Calculated properties

Calculations on CoPdPt₇ [Fmm2, orthorhombic] with PBEsol yield a volume of 14.5 Å³/atom.